Relaxed structures from a DFT study of interstitial P in Ge4SeS3 (P-1)

They can include metastable forms and reference structures, such as a clean host or a free molecule. Learned potentials proposed many of the starting structures, and made any amorphous part.

A periodic cell (Ge32PS24Se8, charge +1, atomic moments summing to 1.2 μB), relaxed in r2SCAN+rVV10:
65
Lattice="2.3529 -11.3034 -0.0003 -11.5463 -0.0593 -0.0006 -3.515 2.8268 -10.6645" pbc="T T T"
Ge -4.695 -4.516 -9.813
Ge -1.06 -7.467 -9.476
Ge -8.161 -1.728 -9.459
Ge -6.865 -7.476 -9.393
Ge -10.322 -4.628 -9.4
Ge -2.293 -1.752 -9.413
Ge -5.807 1.042 -9.373
Ge -11.577 1.021 -9.286
S -3.466 -7.842 -9.197
S -12.696 -5.096 -9.172
S -4.696 -2.169 -9.16
S -6.979 -5.03 -9.114
S -10.497 -2.193 -9.075
S -8.214 0.671 -9.051
S -9.245 -7.85 -9.046
S -13.986 0.579 -8.999
S -3.802 -5.196 -7.388
S -10.024 -4.989 -7.026
S -11.052 0.624 -6.952
S -5.428 0.937 -6.969
Se -6.295 -7.815 -6.907
Se -0.61 -7.785 -6.943
Se -1.796 -2.203 -6.922
Se -7.613 -2.127 -6.907
Ge -3.732 -7.772 -6.807
Ge -1.352 -4.697 -6.795
Ge -7.418 -4.64 -6.795
Ge -5.098 -1.741 -6.839
Ge -9.674 -7.364 -6.694
Ge -10.854 -1.781 -6.689
Ge -8.663 0.964 -6.662
Ge -3.014 1.009 -6.638
P -5.07 -4.094 -6.202
Ge -9.944 -9.584 -3.99
Ge -4.16 -9.596 -3.952
Ge -1.904 -6.795 -3.974
Ge -7.73 -6.784 -3.94
Ge -11.075 -3.927 -3.946
Ge -8.885 -1.172 -3.948
Ge -3.135 -1.139 -3.927
S -7.576 -9.189 -3.665
S -1.783 -9.192 -3.673
Se -10.947 -6.461 -3.738
Se -5.177 -6.46 -3.705
Ge -5.231 -3.993 -3.724
Se -12.175 -0.812 -3.723
Se -6.366 -0.827 -3.712
S -8.707 -3.561 -3.615
S -2.933 -3.557 -3.564
S -4.641 -9.222 -1.585
S 1.136 -9.191 -1.611
S -0.031 -3.527 -1.577
S -9.289 -0.72 -1.57
S -3.524 -0.696 -1.551
S -8.087 -6.384 -1.548
S -2.31 -6.374 -1.544
S -5.845 -3.521 -1.383
Ge -7.042 -9.611 -1.307
Ge -1.248 -9.589 -1.321
Ge -10.455 -6.841 -1.251
Ge -4.713 -6.82 -1.209
Ge -8.254 -3.961 -1.22
Ge -2.398 -3.933 -1.207
Ge -11.653 -1.165 -1.232
Ge -5.914 -1.085 -1.191

A periodic cell (Ge32PS24Se8, charge +3), relaxed in r2SCAN+rVV10:
65
Lattice="2.3529 -11.3034 -0.0003 -11.5463 -0.0593 -0.0006 -3.515 2.8268 -10.6645" pbc="T T T"
Ge -4.673 -4.413 -9.894
Ge -8.192 -1.653 -9.493
Ge -6.856 -7.572 -9.388
Ge -1.052 -7.384 -9.392
Ge -10.358 -4.595 -9.388
Ge -2.34 -1.689 -9.424
Ge -5.843 1.161 -9.407
Ge -11.61 0.965 -9.316
S -6.985 -5.047 -9.204
S -9.228 -7.914 -9.06
S -3.471 -7.72 -9.147
S -10.503 -2.198 -9.063
S -4.733 -2.097 -9.148
S -8.276 0.736 -9.107
S -12.705 -5.028 -8.992
S -14.022 0.636 -9.003
S -3.982 -5.124 -7.106
Ge -7.48 -4.422 -7.081
Se -7.665 -2.005 -6.97
S -11.086 0.626 -6.953
S -5.473 1.011 -6.996
Se -6.326 -7.781 -6.895
Se -0.545 -7.722 -6.871
S -9.655 -5.087 -6.927
Se -1.872 -2.109 -6.914
Ge -3.747 -7.756 -6.758
Ge -5.111 -1.558 -6.788
Ge -9.537 -7.569 -6.696
Ge -10.917 -1.76 -6.652
Ge -8.705 0.991 -6.693
Ge -1.569 -4.569 -6.624
Ge -3.033 1.062 -6.635
P -5.347 -3.987 -6.079
Ge -9.943 -9.622 -3.973
Ge -4.124 -9.619 -3.964
Ge -1.833 -6.858 -3.976
Ge -11.068 -3.98 -3.977
Ge -3.129 -1.123 -3.955
Ge -7.746 -6.848 -3.927
Ge -8.921 -1.164 -3.936
Se -6.367 -0.844 -3.78
S -7.566 -9.228 -3.667
S -1.743 -9.236 -3.662
Se -5.123 -6.643 -3.7
Se -10.898 -6.504 -3.709
Ge -5.01 -4.283 -3.706
S -8.712 -3.578 -3.685
Se -12.169 -0.85 -3.731
S -2.866 -3.604 -3.624
S -5.849 -3.573 -1.698
S -4.608 -9.316 -1.573
S 1.17 -9.222 -1.587
S 0.007 -3.549 -1.593
S -9.285 -0.75 -1.568
S -3.523 -0.714 -1.569
S -8.069 -6.41 -1.539
S -2.268 -6.409 -1.483
Ge -7.033 -9.648 -1.304
Ge -1.212 -9.61 -1.308
Ge -8.279 -3.984 -1.331
Ge -5.898 -1.097 -1.295
Ge -10.425 -6.88 -1.235
Ge -4.675 -6.932 -1.161
Ge -2.332 -3.958 -1.158
Ge -0.109 -1.126 -1.227

A periodic cell (Ge32PS24Se8, charge +2, atomic moments summing to 0.6 μB), relaxed in r2SCAN+rVV10 with forces of up to 0.16 eV/Å left:
65
Lattice="2.3529 -11.3034 -0.0003 -11.5463 -0.0593 -0.0006 -3.515 2.8268 -10.6645" pbc="T T T"
Ge -4.887 -4.375 -10.145
Ge -12.487 -7.846 -9.371
Ge -6.818 -7.444 -9.431
Ge -8.099 -1.725 -9.411
S -12.587 -5.363 -9.323
Ge -10.148 -4.588 -9.298
Ge -2.37 -1.898 -9.318
Ge -11.539 1.017 -9.342
Ge -5.716 0.973 -9.343
S -4.801 -2.075 -9.211
S -9.181 -7.858 -9.09
S -3.35 -7.915 -9.099
S -6.963 -5.024 -9.123
S -10.466 -2.222 -9.058
S -8.124 0.676 -9.069
S -13.919 0.693 -9.01
P -2.786 -4.416 -8.72
Se -6.239 -7.76 -6.954
S -9.733 -5.026 -6.965
S -10.948 0.646 -6.992
S -5.191 0.632 -6.976
S -3.645 -5.084 -6.932
Se -7.617 -2.117 -6.919
Se -0.532 -7.707 -6.85
Se -1.813 -1.988 -6.761
Ge -5.115 -1.77 -6.758
Ge -3.678 -7.608 -6.742
Ge -9.536 -7.448 -6.723
Ge -7.367 -4.62 -6.7
Ge -10.816 -1.742 -6.661
Ge -8.57 1.009 -6.689
Ge -2.795 1.03 -6.645
Ge -1.749 -4.263 -5.548
Ge -9.883 -9.565 -4.061
Ge -4.194 -9.475 -3.986
Ge -7.698 -6.793 -4.016
Ge -1.843 -6.768 -3.997
Ge -8.857 -1.131 -3.961
Ge -3.1 -0.95 -3.969
Ge -11 -3.877 -3.853
Ge -5.479 -3.797 -3.928
Se -5.2 -6.313 -3.781
S -7.517 -9.19 -3.707
S -1.782 -9.129 -3.683
Se -10.924 -6.4 -3.726
Se -12.128 -0.76 -3.708
Se -6.36 -0.686 -3.73
S -8.636 -3.544 -3.638
S -3.02 -3.409 -3.642
S 1.174 -9.187 -1.677
S -4.638 -9.127 -1.622
S -8.051 -6.378 -1.619
S -2.406 -6.229 -1.641
S -5.789 -3.486 -1.558
S -9.236 -0.698 -1.589
S -3.498 -0.608 -1.573
S 0.031 -3.512 -1.516
Ge -1.19 -9.521 -1.371
Ge -7.027 -9.57 -1.341
Ge -10.378 -6.871 -1.297
Ge -4.818 -6.722 -1.293
Ge -8.18 -3.943 -1.253
Ge -2.335 -3.819 -1.178
Ge -11.586 -1.123 -1.218
Ge -5.889 -1.046 -1.226

A periodic cell (Ge32PS24Se8, charge +3), relaxed in r2SCAN+rVV10 with forces of up to 0.16 eV/Å left:
65
Lattice="2.3529 -11.3034 -0.0003 -11.5463 -0.0593 -0.0006 -3.515 2.8268 -10.6645" pbc="T T T"
Ge -4.858 -4.305 -10.003
Ge -2.569 -1.461 -9.905
Ge -1.001 -7.612 -9.372
Ge -6.828 -7.408 -9.439
Ge -8.055 -1.721 -9.423
Ge -11.49 1 -9.355
Ge -5.771 1.061 -9.376
S -12.554 -5.184 -9.258
Ge -10.07 -4.672 -9.304
S -4.887 -1.973 -9.241
S -9.18 -7.894 -9.075
S -3.386 -7.825 -9.104
S -7.05 -4.974 -9.138
S -10.399 -2.283 -9.117
S -8.148 0.691 -9.076
S -13.938 0.758 -9.076
P -2.58 -3.999 -8.421
S -10.981 0.546 -7.011
S -5.25 0.701 -7.008
Se -0.553 -7.754 -6.853
Se -6.279 -7.731 -6.949
S -9.728 -5.063 -6.942
S -3.678 -5.029 -6.873
Se -1.744 -2.329 -6.936
Se -7.625 -2.097 -6.926
Ge -10.684 -1.862 -6.759
Ge -3.714 -7.579 -6.744
Ge -9.534 -7.494 -6.705
Ge -7.356 -4.632 -6.71
Ge -5.129 -1.686 -6.727
Ge -8.606 1.02 -6.695
Ge -2.85 0.994 -6.671
Ge -1.826 -4.408 -5.377
Ge -9.861 -9.606 -4.064
Ge -4.165 -9.488 -3.993
Ge -7.645 -6.82 -4.044
Ge -8.885 -1.137 -3.964
Ge -1.789 -6.834 -3.918
Ge -10.967 -3.964 -3.856
Ge -5.484 -3.834 -3.923
Ge -3.15 -0.995 -3.919
Se -5.155 -6.338 -3.758
Se -12.162 -0.836 -3.762
Se -6.377 -0.71 -3.768
S -7.49 -9.219 -3.736
S -1.731 -9.187 -3.692
Se -10.876 -6.468 -3.692
S -8.636 -3.567 -3.632
S -3.059 -3.438 -3.548
S 1.217 -9.231 -1.673
S -4.617 -9.154 -1.632
S -8.004 -6.411 -1.639
S -5.822 -3.487 -1.559
S -9.262 -0.703 -1.61
S -3.515 -0.632 -1.554
S -2.328 -6.305 -1.52
S -0.012 -3.467 -1.462
Ge -7.012 -9.572 -1.363
Ge -1.175 -9.54 -1.343
Ge -4.777 -6.764 -1.267
Ge -8.168 -4.004 -1.274
Ge -11.627 -1.024 -1.266
Ge -10.315 -6.923 -1.249
Ge -5.927 -1.043 -1.246
Ge -2.4 -3.872 -1.037

A periodic cell (Ge32PS24Se8, charge +3), relaxed in r2SCAN+rVV10:
65
Lattice="2.3529 -11.3034 -0.0003 -11.5463 -0.0593 -0.0006 -3.515 2.8268 -10.6645" pbc="T T T"
Ge -11.604 1.126 -10.557
Ge -7.992 -1.816 -9.458
Ge -1.21 -7.351 -9.43
Ge -10.346 -4.679 -9.359
Ge -13.703 -1.914 -9.363
Ge -5.703 1.088 -9.357
Ge -6.723 -7.503 -9.344
Ge -4.56 -4.592 -9.333
S -10.388 -2.239 -9.162
S -9.205 -8.158 -9.138
S -3.593 -7.793 -9.09
S -6.955 -5.076 -9.067
S -12.773 -4.983 -9.099
S -4.569 -2.143 -9.085
S -13.541 0.64 -9.096
S -8.08 0.613 -9.118
P -12.338 1.758 -7.638
S -4.065 -4.972 -6.98
S -9.855 -4.913 -6.952
Se -7.473 -2.21 -6.962
Se -6.436 -7.866 -6.876
Se -1.719 -2.066 -6.898
S -10.809 0.483 -6.885
S -5.298 0.678 -6.939
Se -0.88 -7.572 -6.826
Ge -10.734 -1.992 -6.797
Ge -3.928 -7.373 -6.671
Ge -7.424 -4.734 -6.701
Ge -1.693 -4.616 -6.67
Ge -4.97 -1.739 -6.716
Ge -8.413 0.951 -6.748
Ge -10.05 -7.162 -6.052
Ge -3.234 1.337 -5.922
Ge -8.694 -1.269 -4.187
Ge -4.262 -9.546 -3.978
Ge -7.657 -6.83 -3.95
Ge -2.002 -6.666 -3.979
Ge -11.04 -3.854 -3.988
Ge -5.263 -3.877 -4.049
Ge -3.017 -1.116 -3.966
Ge -9.854 -9.581 -3.896
Se -5.167 -6.407 -3.758
S -8.619 -3.636 -3.76
Se -6.264 -0.768 -3.781
S -7.499 -9.238 -3.654
S -1.843 -9.115 -3.716
Se -10.984 -6.391 -3.699
S -2.888 -3.499 -3.701
Se -12.066 -0.776 -3.744
S -5.712 -3.579 -1.656
S -9.271 -0.698 -1.715
S -4.617 -9.2 -1.6
S -8.007 -6.439 -1.558
S -2.292 -6.334 -1.6
S 0.043 -3.532 -1.606
S -3.37 -0.696 -1.583
S 1.211 -9.19 -1.528
Ge -8.093 -4.02 -1.444
Ge -6.995 -9.53 -1.314
Ge -2.363 -3.915 -1.319
Ge -5.73 -1.179 -1.332
Ge -0.115 -1.132 -1.271
Ge -1.162 -9.601 -1.248
Ge -4.669 -6.768 -1.247
Ge -10.344 -6.845 -1.102

A periodic cell (Ge32PS24Se8, charge +2, atomic moments summing to 0.6 μB), relaxed in r2SCAN+rVV10:
65
Lattice="2.3529 -11.3034 -0.0003 -11.5463 -0.0593 -0.0006 -3.515 2.8268 -10.6645" pbc="T T T"
Ge -11.648 1.142 -9.778
Ge -8.042 -1.758 -9.491
Ge -6.863 -7.389 -9.423
Ge -1.158 -7.345 -9.437
Ge -10.396 -4.557 -9.407
Ge -2.282 -1.766 -9.416
Ge -5.79 1.121 -9.442
Ge -4.613 -4.56 -9.331
S -10.442 -2.132 -9.189
S -9.266 -7.8 -9.144
S -3.521 -7.749 -9.127
S -12.79 -4.999 -9.118
S -4.659 -2.126 -9.075
S -13.942 0.62 -9.113
S -8.166 0.66 -9.139
S -7.015 -4.998 -9.028
S -10.791 0.512 -7.128
S -5.46 0.747 -7.062
S -4.084 -4.942 -6.989
S -10.004 -4.704 -7.002
Se -7.57 -2.113 -6.959
Se -6.374 -7.821 -6.935
Se -0.67 -7.702 -6.94
Se -1.714 -2.095 -6.933
Ge -9.693 -7.274 -6.816
Ge -10.715 -2.09 -6.796
Ge -2.943 1.052 -6.781
Ge -3.887 -7.337 -6.734
Ge -7.578 -4.616 -6.671
Ge -1.703 -4.617 -6.72
Ge -5.093 -1.65 -6.732
Ge -8.282 1.006 -6.746
P -9.798 -9.643 -6.105
Ge -4.102 -9.535 -4.011
Ge -7.664 -6.807 -3.974
Ge -1.925 -6.737 -4.002
Ge -11.058 -3.957 -4.004
Ge -5.322 -3.872 -4.008
Ge -8.79 -1.18 -3.974
Ge -3.109 -1.097 -3.967
Ge -9.479 -9.897 -3.756
Se -10.932 -6.483 -3.808
Se -5.181 -6.401 -3.752
Se -6.294 -0.761 -3.771
S -1.733 -9.151 -3.727
S -8.678 -3.569 -3.699
S -2.949 -3.484 -3.695
Se -12.042 -0.954 -3.693
S -7.331 -9.259 -3.57
S 1.175 -9.161 -1.755
S -4.522 -9.181 -1.608
S -8.083 -6.355 -1.605
S -2.304 -6.317 -1.616
S 0.013 -3.601 -1.608
S -5.781 -3.531 -1.625
S -3.471 -0.664 -1.585
S -9.166 -0.775 -1.491
Ge -1.259 -9.551 -1.38
Ge -10.453 -6.761 -1.321
Ge -4.658 -6.76 -1.252
Ge -8.16 -3.945 -1.343
Ge -2.405 -3.915 -1.331
Ge -5.838 -1.119 -1.275
Ge -6.855 -9.631 -1.133
Ge -11.569 -1.277 -1.131

A periodic cell (Ge32PS24Se8, charge +2, atomic moments summing to 0.7 μB), relaxed in r2SCAN+rVV10 with forces of up to 0.19 eV/Å left:
65
Lattice="2.3529 -11.3034 -0.0003 -11.5463 -0.0593 -0.0006 -3.515 2.8268 -10.6645" pbc="T T T"
P -4.999 -6.745 -10.005
Ge -2.43 -1.639 -9.469
Ge -6.827 -8.316 -9.412
Ge -12.534 -7.355 -9.444
Ge -4.756 -4.3 -9.365
Ge -7.927 -2.048 -9.357
Ge -11.547 0.967 -9.371
Ge -10.308 -4.673 -9.344
Ge -5.621 0.87 -9.289
S -9.297 -7.908 -9.137
S -12.725 -5.009 -9.092
S -7.116 -4.572 -9.101
S -10.355 -2.287 -9.123
S -4.832 -1.751 -9.087
S -13.906 0.676 -9.067
S -3.468 -7.784 -9.005
S -8.017 0.698 -9.046
S -4.137 -4.848 -7.054
Se -6.478 -7.717 -6.972
S -9.817 -5.043 -6.989
Se -1.797 -2.085 -6.985
S -10.915 0.572 -7.009
Se -0.627 -7.716 -6.946
S -5.183 0.823 -6.905
Ge -9.634 -7.439 -6.753
Se -7.627 -1.977 -6.829
Ge -10.781 -1.847 -6.768
Ge -7.45 -4.574 -6.725
Ge -1.736 -4.594 -6.734
Ge -5.1 -1.594 -6.655
Ge -8.548 0.986 -6.66
Ge -2.792 1.09 -6.688
Ge -4.055 -7.189 -6.488
Ge -2.929 -1.235 -4.219
Ge -9.749 -9.645 -4.134
Ge -7.725 -6.799 -3.96
Ge -11.067 -3.926 -4.023
Ge -5.318 -3.831 -4.01
Ge -8.882 -1.137 -3.976
Ge -4.176 -9.471 -3.877
Ge -1.903 -6.689 -3.886
Se -10.955 -6.457 -3.754
Se -5.218 -6.353 -3.771
Se -12.01 -0.847 -3.797
Se -6.354 -0.687 -3.785
S -7.438 -9.204 -3.651
S -2.905 -3.587 -3.717
S -8.699 -3.546 -3.701
S -1.749 -9.138 -3.553
S 1.268 -9.217 -1.665
S -3.4 -0.829 -1.739
Ge -0.884 -9.888 -1.589
S -8.101 -6.36 -1.6
S -5.801 -3.495 -1.639
S 0.006 -3.53 -1.626
S -9.186 -0.744 -1.591
S -4.559 -9.161 -1.532
S -2.304 -6.32 -1.538
Ge -5.839 -1.132 -1.366
Ge -6.948 -9.634 -1.258
Ge -10.471 -6.774 -1.256
Ge -8.213 -3.928 -1.34
Ge -2.39 -3.882 -1.318
Ge -11.58 -1.173 -1.262
Ge -4.685 -6.742 -1.237

A periodic cell (Ge32PS24Se8, charge +3), relaxed in r2SCAN+rVV10 with forces of up to 0.12 eV/Å left:
65
Lattice="2.3529 -11.3034 -0.0003 -11.5463 -0.0593 -0.0006 -3.515 2.8268 -10.6645" pbc="T T T"
Ge -11.68 1.172 -9.912
Ge -1.177 -7.324 -9.452
Ge -6.841 -7.379 -9.448
Ge -10.377 -4.564 -9.421
Ge -4.558 -4.585 -9.355
Ge -8.033 -1.764 -9.439
Ge -2.29 -1.784 -9.439
Ge -5.781 1.11 -9.441
S -9.282 -7.758 -9.201
S -13.971 0.622 -9.17
S -3.526 -7.767 -9.105
S -12.762 -4.988 -9.091
S -6.952 -4.989 -9.057
S -10.437 -2.155 -9.124
S -4.652 -2.161 -9.081
S -8.148 0.662 -9.083
S -10.804 0.525 -7.083
S -4.055 -4.955 -6.986
S -9.86 -4.875 -7.003
S -5.325 0.689 -7.048
Se -6.413 -7.787 -6.936
Se -0.669 -7.706 -6.942
Ge -9.722 -7.289 -6.927
Se -7.556 -2.122 -6.924
Se -1.754 -2.065 -6.93
Ge -2.933 1.065 -6.885
Ge -3.902 -7.342 -6.709
Ge -7.432 -4.629 -6.688
Ge -1.692 -4.605 -6.693
Ge -10.781 -2.026 -6.748
Ge -5.055 -1.731 -6.728
Ge -8.326 1.055 -6.704
P -9.846 -9.609 -6.108
Ge -4.11 -9.539 -3.994
Ge -7.683 -6.765 -3.963
Ge -1.941 -6.736 -3.968
Ge -11.06 -3.956 -3.989
Ge -5.314 -3.884 -4.006
Ge -8.776 -1.192 -3.981
Ge -3.129 -1.105 -3.965
Se -10.943 -6.481 -3.795
Se -5.187 -6.413 -3.755
Se -6.292 -0.768 -3.754
Ge -9.521 -9.88 -3.732
S -1.747 -9.153 -3.715
S -8.676 -3.573 -3.688
S -2.941 -3.49 -3.695
Se -12.06 -0.939 -3.714
S -7.376 -9.23 -3.597
S 1.15 -9.154 -1.732
S -4.545 -9.18 -1.599
S -8.087 -6.349 -1.59
S -2.31 -6.315 -1.6
S 0.004 -3.584 -1.599
S -5.772 -3.546 -1.617
S -3.473 -0.667 -1.581
S -9.193 -0.751 -1.503
Ge -1.286 -9.552 -1.373
Ge -10.465 -6.748 -1.315
Ge -8.147 -3.943 -1.345
Ge -2.418 -3.909 -1.326
Ge -5.83 -1.139 -1.272
Ge -6.88 -9.592 -1.155
Ge -4.669 -6.754 -1.249
Ge -11.603 -1.267 -1.145

A periodic cell (Ge72PS54Se18, atomic moments summing to 0.7 μB), relaxed in r2SCAN+rVV10:
145
Lattice="6.8548 8.5378 -10.6638 6.9353 8.5062 10.6651 10.3842 -8.4173 -10.6642" pbc="T T T"
Ge 14.61 1.143 -17.389
Ge 13.092 4.754 -14.627
Ge 18.849 4.764 -14.623
Ge 14.1 -0.884 -14.482
Ge 16.395 2.037 -14.503
Se 14.41 -3.394 -14.373
Se 13.211 2.216 -14.388
Se 18.948 2.23 -14.37
S 15.442 5.147 -14.306
S 21.216 5.133 -14.333
P 16.352 -0.295 -13.768
S 12.59 5.043 -12.257
S 18.34 5.102 -12.26
S 11.458 -3.383 -12.242
S 13.616 -0.534 -12.166
S 10.312 2.242 -12.233
S 15.993 2.39 -12.158
Ge 10.2 4.662 -11.976
Ge 11.237 -0.964 -11.943
Ge 13.6 1.911 -11.883
Ge 15.937 4.794 -11.94
Ge 12.55 7.462 -11.88
Ge 18.314 7.517 -11.907
Ge 10.492 -7.298 -9.51
Ge 8.154 3.915 -9.489
Ge 10.525 6.785 -9.453
Ge 12.825 -4.516 -9.36
Ge 9.323 -1.692 -9.388
Ge 15.097 -1.661 -9.397
Ge 13.92 3.998 -9.403
Ge 19.683 4.031 -9.422
S 8.114 6.362 -9.367
Ge 21.999 6.854 -9.443
Ge 11.646 1.132 -9.34
Ge 17.428 1.167 -9.333
Ge 16.263 6.816 -9.341
S 10.437 -4.895 -9.077
S 12.719 -2.102 -9.064
S 11.546 3.552 -9.079
S 17.314 3.601 -9.073
S 13.868 6.412 -9.054
S 19.625 6.447 -9.072
S 10.403 9.201 -9.127
S 21.918 9.277 -9.105
S 9.264 0.733 -9.043
S 15.049 0.749 -9.045
S 16.159 9.24 -9.049
S 5.262 6.331 -7.129
S 10.971 6.374 -7.061
Se 7.476 9.206 -7.063
S 7.592 -4.985 -6.988
S 6.396 0.692 -6.998
S 12.179 0.705 -6.994
Se 8.606 3.613 -6.964
S 16.782 6.397 -6.985
Ge 7.652 6.673 -7.022
Se 9.809 -2.081 -6.911
Se 14.409 3.604 -6.923
Se 13.227 9.253 -6.932
Se 19.025 9.277 -6.921
Ge 5.39 3.935 -6.77
Ge 9.97 9.572 -6.762
Ge 9.955 -4.609 -6.693
Ge 6.555 -1.711 -6.681
Ge 12.319 -1.7 -6.701
Ge 8.755 1.089 -6.689
Ge 14.543 1.08 -6.683
Ge 11.114 3.985 -6.721
Ge 16.925 3.993 -6.707
Ge 13.335 6.731 -6.705
Ge 19.155 6.756 -6.694
Ge 15.741 9.628 -6.684
S 7.179 7.146 -4.418
Ge 14.238 -0.995 -3.955
Ge 5.179 1.819 -3.97
Ge 16.624 1.909 -3.978
Ge 14.249 13.202 -3.982
Ge 8.416 -0.962 -3.882
Ge 10.831 1.887 -3.948
Ge 7.243 4.625 -3.897
Ge 13.044 4.656 -3.932
Ge 18.829 4.693 -3.936
Ge 9.642 7.539 -3.881
Ge 15.368 7.577 -3.927
Ge 11.912 10.236 -3.933
Ge 17.625 10.343 -3.942
Se 9.778 5.014 -3.764
Se 5.218 -0.697 -3.71
Se 10.951 -0.629 -3.721
S 13.207 2.25 -3.658
S 18.989 2.296 -3.662
Se 15.55 5.053 -3.732
Se 14.408 10.68 -3.708
S 16.613 13.589 -3.662
S 7.529 2.059 -3.627
S 12.141 7.87 -3.601
S 17.749 7.948 -3.648
S 2.305 -0.637 -1.603
S 13.828 -0.592 -1.587
S 4.605 2.168 -1.611
S 10.363 2.204 -1.577
S 16.116 2.231 -1.613
S 12.643 5.045 -1.558
S 9.142 7.852 -1.56
S 11.464 10.698 -1.581
S 13.746 13.52 -1.629
S 8.076 -0.658 -1.496
S 6.874 5.045 -1.535
S 14.974 7.865 -1.543
Ge 2.211 1.778 -1.313
Ge 7.967 1.769 -1.284
Ge 13.725 1.835 -1.309
Ge 10.274 4.617 -1.254
Ge 16.032 4.642 -1.25
Ge 12.577 7.476 -1.267
Ge 11.363 13.127 -1.319
Ge 4.504 4.571 -1.228
Ge 9.098 10.286 -1.232
Ge 14.883 10.285 -1.214
Ge 13.723 15.942 -1.236
Ge 6.838 7.397 -0.896
Ge 5.92 1.111 1.232
Ge 11.669 1.145 1.264
Ge 8.248 3.903 1.34
Ge 13.992 3.957 1.327
Ge 10.524 6.764 1.29
Ge 12.812 9.584 1.296
S 12.714 12.005 1.533
S 5.85 3.524 1.605
S 11.603 3.562 1.633
S 8.157 6.319 1.648
S 13.886 6.373 1.621
S 10.427 9.189 1.605
S 2.974 3.445 3.655
S 8.745 3.492 3.697
Se 5.204 6.358 3.741
S 7.57 9.153 3.682
Se 9.805 12.053 3.721
Se 10.982 6.397 3.77
Ge 5.337 3.823 3.967
Ge 11.116 3.866 3.998
Ge 7.706 6.756 4.01
Ge 9.946 9.529 3.967
Ge 9.635 7.459 6.706
Se 6.371 7.803 6.919

A periodic cell (Ge72PS54Se18, charge +2, atomic moments summing to 0.6 μB), relaxed in r2SCAN+rVV10 with forces of up to 0.15 eV/Å left:
145
Lattice="6.8548 8.5378 -10.6638 6.9353 8.5062 10.6651 10.3842 -8.4173 -10.6642" pbc="T T T"
S 15.315 -2.046 -17.756
Se 17.693 0.913 -17.615
Ge 14.508 1.187 -17.404
Ge 14.24 -0.911 -14.683
Ge 16.464 1.87 -14.653
Ge 18.854 4.77 -14.691
Ge 13.069 4.749 -14.643
S 16.624 -0.547 -14.399
Se 13.208 2.23 -14.412
S 21.224 5.129 -14.358
S 15.431 5.115 -14.339
S 13.805 -0.58 -12.311
S 16.082 2.26 -12.279
S 18.366 5.027 -12.314
S 12.575 5.069 -12.27
S 11.502 -3.397 -12.245
S 10.301 2.267 -12.226
Ge 11.414 -0.975 -11.96
Ge 10.196 4.667 -11.99
Ge 15.98 4.673 -11.988
Ge 13.715 1.828 -11.931
Ge 12.514 7.478 -11.933
Ge 18.305 7.45 -11.91
Ge 10.177 7.011 -9.852
Ge 10.385 -7.262 -9.465
Ge 12.753 -4.387 -9.411
Ge 9.327 -1.632 -9.425
Ge 15.068 -1.582 -9.444
Ge 17.389 1.171 -9.365
Ge 8.116 3.995 -9.395
Ge 13.904 4.023 -9.381
Ge 19.631 4.018 -9.435
Ge 16.206 6.828 -9.356
Ge 21.878 6.868 -9.433
Ge 11.625 1.192 -9.346
S 12.683 -1.959 -9.165
S 10.362 -4.842 -9.1
S 15.001 0.811 -9.057
S 17.276 3.583 -9.092
S 7.938 6.437 -9.075
S 19.488 6.435 -9.127
S 16.078 9.249 -9.057
S 10.265 9.336 -9.112
S 21.814 9.302 -9.122
S 9.23 0.789 -9.046
S 11.527 3.611 -9.043
S 13.819 6.432 -9
S 11.127 6.276 -7.052
S 7.525 -4.94 -7.007
S 13.199 -4.621 -7.043
Se 15.571 -1.985 -6.956
S 6.361 0.694 -6.989
S 12.121 0.784 -6.989
Se 20.128 3.609 -6.954
S 16.721 6.4 -7.011
Se 9.79 -2.032 -6.942
Se 8.61 3.623 -6.897
Se 14.379 3.634 -6.902
Se 13.153 9.28 -6.908
Se 18.94 9.282 -6.933
Ge 12.306 -1.66 -6.774
Ge 5.279 3.993 -6.752
Ge 7.354 6.775 -6.756
Ge 9.822 9.833 -6.79
Ge 9.899 -4.558 -6.722
Ge 6.543 -1.714 -6.729
Ge 8.724 1.072 -6.679
Ge 14.494 1.112 -6.683
Ge 11.129 3.768 -6.666
Ge 16.889 4.001 -6.723
Ge 19.104 6.758 -6.746
Ge 15.678 9.689 -6.69
Ge 13.544 6.806 -6.639
P 9.734 7.413 -6.032
Ge 14.229 -0.998 -3.963
Ge 5.017 1.879 -3.954
Ge 16.59 1.917 -3.961
Ge 18.822 4.679 -3.952
Ge 14.215 13.233 -3.964
Ge 8.438 -1.029 -3.943
Ge 10.842 1.817 -3.929
Ge 7.258 4.627 -3.924
Ge 13.086 4.623 -3.885
Ge 15.474 7.563 -3.943
Ge 11.886 10.289 -3.94
Ge 17.642 10.349 -3.944
Se 4.024 4.982 -3.759
Se 8.61 10.639 -3.823
Se 5.174 -0.657 -3.725
Se 10.961 -0.694 -3.739
S 18.959 2.272 -3.651
Se 15.594 5.038 -3.717
Ge 10.116 7.148 -3.711
S 17.821 7.948 -3.651
Se 14.372 10.699 -3.709
S 16.596 13.594 -3.656
S 7.395 2.24 -3.635
S 13.2 2.218 -3.643
Se 9.867 4.797 -3.596
S 12.24 7.832 -3.52
S 9.158 7.866 -1.772
S 8.014 -0.623 -1.561
S 13.816 -0.621 -1.587
S 4.526 2.202 -1.589
S 16.093 2.236 -1.591
S 6.854 5.055 -1.574
S 11.45 10.723 -1.597
S 13.72 13.545 -1.597
S 2.227 -0.625 -1.486
S 10.338 2.091 -1.541
S 12.748 4.965 -1.481
S 15.026 7.891 -1.549
Ge 6.728 7.459 -1.4
Ge 9.089 10.323 -1.357
Ge 7.925 1.791 -1.268
Ge 13.71 1.804 -1.283
Ge 2.136 1.859 -1.283
Ge 4.47 4.625 -1.259
Ge 11.331 13.15 -1.33
Ge 16.062 4.658 -1.227
Ge 14.876 10.314 -1.209
Ge 13.594 15.949 -1.225
Ge 12.713 7.379 -1.054
Ge 10.398 4.466 -1.004
Ge 11.599 1.115 1.249
Ge 5.818 1.149 1.254
Ge 8.17 3.936 1.326
Ge 13.985 3.947 1.293
Ge 10.488 6.766 1.295
Ge 12.798 9.61 1.33
S 11.572 3.547 1.583
S 5.779 3.558 1.609
S 8.114 6.362 1.561
S 13.881 6.394 1.558
S 10.41 9.181 1.58
S 12.69 12.032 1.572
S 8.692 3.546 3.675
S 7.534 9.175 3.651
Se 10.969 6.39 3.76
Ge 7.691 6.779 3.926
Ge 9.903 9.512 3.941
Ge 5.21 3.931 3.958
Ge 11.072 3.866 3.961
Ge 9.612 7.447 6.76
Se 6.361 7.811 6.942
